CeZr7O16 in P1, no. 1 | r2SCAN | average partial charge on cerium by Bader partitioning: 2.41 e | average partial charge on zirconium by Bader partitioning: 2.68 e | average partial charge on oxygen by Bader partitioning: -1.32 e